Simulation summary

We ran DFT (PBEsol) on the (1 1 0) face of tetragonal Mn₂NiAl₃ (space group P4/mmm, tetragonal) (7.8 Å thick film) and found that its surface energy per unit area is 2.07 J/m^2. When the (101̄0) face of hexagonal LaIrAl (space group P6̄2m, hexagonal) (12.2 Å thick film) is calculated with PET-OMat-S (machine-learned potential), the surface energy per unit area is 0.98 J/m^2. We ran LAK on the (112̄0) face of rhombohedral InAl₄P₄As (space group R3m, rhombohedral) (7.9 Å thick film) and found that its EA is 3.99 eV. When Ga substituting for Si (site 3 of 3) in tetragonal Sc₂CoPt₃Si₄ (space group P4̄m2, tetragonal) (substituted fraction x = 1/16) is calculated with r2SCAN meta-GGA, the N(E) within ~0.4 eV of EF is 0.447 states/eV per atom.